DFT results

| Crystal | Case | Method | Remark | Result |
|---|---|---|---|---|
| Pca21 ZrO₂ with N replacing 3.12% of the anions and Cl replacing 3.12% of the anions | zero stress, Zr₃₂O₆₀N₂Cl₂ supercell, lowest-energy unconstrained polarization switching path found for 32 formula units | r²SCAN+rVV10 | not checked against measurements | switching barrier E_b 44.2 meV per formula unit |
| HfO₂ (polar orthorhombic, No. 29) doped with La and P on 3.12% and 3.12% of the cation sites respectively | stress-free, single Hf₃₀LaPO₆₄ special quasirandom structure, lowest-barrier path found without constraints for polarization reversal in 32 formula units | r²SCAN+rVV10 | not checked against measurements | switching barrier E_b 28.3 meV per formula unit |
| wurtzite AlN with C on 2.08% of the anion sites and O on 2.08% of the anion sites | stress-free, Al48CN46O cell, lowest unconstrained path found for polarization reversal in 48 formula units | DFT (r2SCAN) | not checked against measurements | switching barrier E_b 76.4 meV per formula unit |
| wurtzite AlN with Zn on 8.33% of the cation sites and Ti on 8.33% of the cation sites | (0001) film at -1% biaxial strain, one quasi-random Al40Zn4Ti4N48 cell, lowest unconstrained path found for polarization reversal in 48 formula units | HSE06 on r²SCAN+rVV10 geometries | not checked against measurements | switching barrier E_b 83.8 meV per formula unit |
| ZrO₂ (polar orthorhombic, No. 29) doped with Sr and Ta on 6.25% and 12.5% of the cation sites respectively | stress-free, one Zr₂₆Ta₄Sr₂O₆₄ SQS, homogeneous ferroelectric reversal along the tetragonal-mediated path | DFT-LDA | not checked against measurements; probably an upper bound; the tetragonal structure is distorted | switching barrier E_b 27.6 meV per formula unit |
| HfO₂ (polar orthorhombic, No. 29) doped with Al and V on 6.25% and 6.25% of the cation sites respectively | cell relaxed to zero stress, single Hf₂₈Al₂V₂O₆₄ SQS, all units switched together through Pbcm, oxygen penetrating the cation planes | DFT-LDA | not checked against measurements | switching barrier E_b 129.8 meV per formula unit; energy offset of the reversed-polarization state from the starting state, without dopant migration -2.4 meV per formula unit; P_s = ΔP/2 along the c axis 84.3 μC cm⁻² |
| wurtzite GaN alloyed with Zn and Zr at 8.33% and 8.33% of the cation sites, respectively | -2% biaxially strained (0001) film, disorder represented by a single Ga₄₀Zn₄Zr₄N₄₈ SQS, concerted polarization flip through the flat-layered hexagonal structure | r²SCAN+rVV10 | not checked against measurements | switching barrier E_b 551.2 meV per formula unit; energy offset of the reversed-polarization state from the starting state, without dopant migration 2.4 meV per formula unit; P_s = ΔP/2 along the c axis 136.2 μC cm⁻² |
| anion-doped polar o-Hf₀.₅Zr₀.₅O₂ with 3.12% of the anion sites occupied by N and 1.56% of the O sites vacant as charge compensation | (001) epitaxial film, biaxial strain of -2%, alloy modelled by one Hf₁₆Zr₁₆O₆₁N₂ SQS, spatially uniform switching where the spacer layers turn polar and the polar layers turn into spacers | DFT (PBEsol) | not checked against measurements | switching barrier E_b 67.6 meV per formula unit; energy offset of the reversed-polarization state from the starting state, without dopant migration 40.8 meV per formula unit; P_s = ΔP/2 along the c axis 57.8 μC cm⁻² |
| polar orthorhombic (Pca21) Hf0.5Zr0.5O2 with Al on 3.12% of the cation sites and P on 3.12% of the cation sites | stress-free, one quasi-random Hf15Zr15AlPO64 cell, uniform polarization reversal with the polar and spacer layers swapping roles | r²SCAN+rVV10 | not checked against measurements; the band's highest image may be no saddle; another path to the same state is lower | switching barrier E_b 85.0 meV per formula unit |
| polar orthorhombic (Pca21) Hf₀.₅Zr₀.₅O₂ with Zn on 3.12% of the cation sites and compensating vacancies on 1.56% of the O sites | (111) epitaxial film, biaxial strain of -2%, alloy modelled by one Zr₁₆Hf₁₅ZnO₆₃ SQS, spatially uniform switching where the spacer layers turn polar and the polar layers turn into spacers | DFT-LDA | not checked against measurements | switching barrier E_b 47.2 meV per formula unit; energy offset of the reversed-polarization state from the starting state, without dopant migration 28.1 meV per formula unit; P_s = ΔP/2 along the c axis 56.4 μC cm⁻² |
| wurtzite Al0.75Sc0.25N with Mg on 2.08% of the cation sites and Hf on 2.08% of the cation sites | stress-free, one quasi-random Al34Sc12HfMgN48 cell, uniform polarization reversal through the layered hexagonal structure | DFT-LDA | not checked against measurements | switching barrier E_b 69.8 meV per formula unit; energy offset of the reversed-polarization state from the starting state, without dopant migration 6.5 meV per formula unit; P_s = ΔP/2 along the c axis 114.3 μC cm⁻² |
| wurtzite GaN alloyed with Be and Ge at 12.5% and 12.5% of the cation sites, respectively | stress-free, single Ga₃₆Be₆Ge₆N₄₈ special quasirandom structure, lowest-barrier path found without constraints for polarization reversal in 48 formula units | r²SCAN+rVV10 | not checked against measurements | switching barrier E_b 101.5 meV per formula unit |
| Hf₀.₅Zr₀.₅O₂ (polar orthorhombic, No. 29) doped with Mg and W on 6.25% and 6.25% of the cation sites respectively | cell relaxed to zero stress, single Hf₁₄Zr₁₄Mg₂W₂O₆₄ SQS, all units switched together through Pbcm, oxygen penetrating the cation planes | r²SCAN+rVV10 | not checked against measurements | switching barrier E_b 134.5 meV per formula unit; energy offset of the reversed-polarization state from the starting state, without dopant migration 2.7 meV per formula unit; P_s = ΔP/2 along the c axis 68.8 μC cm⁻² |
| wurtzite Al0.75Sc0.25N with Hf on 6.25% of the cation sites and compensating vacancies on 2.08% of the cation sites | (0001) film at -2% biaxial strain, one quasi-random Al32Sc12Hf3N48 cell, uniform polarization reversal through the layered hexagonal structure | DFT-LDA | not checked against measurements | switching barrier E_b 274.6 meV per formula unit; energy offset of the reversed-polarization state from the starting state, without dopant migration 9.1 meV per formula unit; P_s = ΔP/2 along the c axis 114.5 μC cm⁻² |
| polar orthorhombic (Pca21) Hf0.5Zr0.5O2 with Sc on 12.5% of the cation sites and W on 6.25% of the cation sites | stress-free, one quasi-random Hf13Zr13Sc4W2O64 cell, uniform polarization reversal with the polar and spacer layers swapping roles | DFT (r2SCAN) | not checked against measurements; another path to the same state is lower | switching barrier E_b 33.8 meV per formula unit |
| wurtzite GaN with Be on 12.5% of the cation sites and Sn on 12.5% of the cation sites | stress-free, one quasi-random Ga36Be6Sn6N48 cell, lowest unconstrained path found for polarization reversal in 48 formula units | DFT-LDA | not checked against measurements | switching barrier E_b 110.9 meV per formula unit |
| wurtzite AlN alloyed with Ca and Ti at 8.33% and 8.33% of the cation sites, respectively | -2% biaxially strained (0001) film, disorder represented by a single Al₄₀Ca₄Ti₄N₄₈ SQS, concerted polarization flip through the flat-layered hexagonal structure | r²SCAN+rVV10 | not checked against measurements | switching barrier E_b 525.8 meV per formula unit; energy offset of the reversed-polarization state from the starting state, without dopant migration 14.7 meV per formula unit; P_s = ΔP/2 along the c axis 136.8 μC cm⁻² |
| wurtzite GaN with Mg on 16.7% of the cation sites and Sn on 16.7% of the cation sites | stress-free, one quasi-random Ga32Mg8Sn8N48 cell, lowest unconstrained path found for polarization reversal in 48 formula units | DFT-LDA | not checked against measurements | switching barrier E_b 101.8 meV per formula unit |
| wurtzite AlN alloyed with In and La at 12.5% and 12.5% of the cation sites, respectively | stress-free, single Al₃₆In₆La₆N₄₈ special quasirandom structure, lowest-barrier path found without constraints for polarization reversal in 48 formula units | DFT-LDA | not checked against measurements | switching barrier E_b 54.9 meV per formula unit |
| wurtzite AlN with Ca on 8.33% of the cation sites and Zr on 8.33% of the cation sites | (0001) film at +2% biaxial strain, one quasi-random Al40Ca4Zr4N48 cell, uniform polarization reversal through the layered hexagonal structure | DFT (r2SCAN) | not checked against measurements | switching barrier E_b 245.0 meV per formula unit; energy offset of the reversed-polarization state from the starting state, without dopant migration 11.2 meV per formula unit; P_s = ΔP/2 along the c axis 111.3 μC cm⁻² |
| polar orthorhombic (Pca21) Hf₀.₅Zr₀.₅O₂ with Er on 6.25% of the cation sites and compensating vacancies on 1.56% of the O sites | (001) film, biaxial strain ε = 0%, one Hf₁₅Zr₁₅Er₂O₆₃ quasirandom cell, lowest-lying unconstrained +P to −P path found, 32 f.u. | r²SCAN+rVV10 | not checked against measurements; the path passes a structure below both polar states | switching barrier E_b 33.8 meV per formula unit |
| Al₀.₇₅Sc₀.₂₅N (wurtzite), Si content 6.25% of cation sites, compensating cation vacancies 2.08% of cation sites | -3% biaxially strained (0001) film, disorder represented by a single Al₃₂Sc₁₂Si₃N₄₈ SQS, concerted polarization flip through the flat-layered hexagonal structure | r²SCAN+rVV10 | not checked against measurements | switching barrier E_b 492.9 meV per formula unit; energy offset of the reversed-polarization state from the starting state, without dopant migration -2.2 meV per formula unit; P_s = ΔP/2 along the c axis 132.7 μC cm⁻² |
| polar orthorhombic (Pca21) HfO2 with Ti on 12.5% of the cation sites | (001) film at -2% biaxial strain, one quasi-random Hf28Ti4O64 cell, uniform polarization reversal with oxygen crossing the cation planes, through Pbcm | DFT (PBEsol) | not checked against measurements | switching barrier E_b 119.3 meV per formula unit; energy offset of the reversed-polarization state from the starting state, without dopant migration 0.0 meV per formula unit; P_s = ΔP/2 along the c axis 66.0 μC cm⁻² |
| polar orthorhombic (Pca21) ZrO2 with Eu on 6.25% of the cation sites and compensating vacancies on 1.56% of the O sites | stress-free, one quasi-random Zr30Eu2O63 cell, uniform polarization reversal with the polar and spacer layers swapping roles | HSE06 on r²SCAN+rVV10 geometries | not checked against measurements | switching barrier E_b 20.4 meV per formula unit |
| Al₀.₇₅Sc₀.₂₅N:As (wurtzite, 2.08% of anion sites substituted) | stress-free, single Al₃₆Sc₁₂N₄₇As special quasirandom structure, lowest-barrier path found without constraints for polarization reversal in 48 formula units | r²SCAN+rVV10 | not checked against measurements | switching barrier E_b 67.9 meV per formula unit |
| wurtzite AlN alloyed with Mg and W at 25% and 8.33% of the cation sites, respectively | no applied stress, one quasirandom Al₃₂Mg₁₂W₄N₄₈ supercell, single-domain homogeneous reversal by way of the h-BN-type structure | DFT (r2SCAN) | not checked against measurements; an electronic state is unsure; a structure has almost no gap, so the k-mesh may be too coarse | switching barrier E_b 117.6 meV per formula unit; energy offset of the reversed-polarization state from the starting state, without dopant migration 23.3 meV per formula unit |
| polar orthorhombic (Pca21) HfO₂ with Al on 12.5% of the cation sites and compensating vacancies on 3.12% of the O sites | (111) epitaxial film, biaxial strain of 0%, alloy modelled by one Hf₂₈Al₄O₆₂ SQS, spatially uniform switching where the spacer layers turn polar and the polar layers turn into spacers | DFT (PBEsol) | not checked against measurements; a more distorted form of the stress-free polar phase is lower; another path to the same state is lower | switching barrier E_b 16.2 meV per formula unit |
| Al₀.₇₅Sc₀.₂₅N:As (wurtzite, 4.17% of anion sites substituted) | no applied stress, one quasirandom Al₃₆Sc₁₂N₄₆As₂ supercell, single-domain homogeneous reversal by way of the h-BN-type structure | DFT-LDA | not checked against measurements | switching barrier E_b 162.3 meV per formula unit; energy offset of the reversed-polarization state from the starting state, without dopant migration 37.2 meV per formula unit; P_s = ΔP/2 along the c axis 111.9 μC cm⁻² |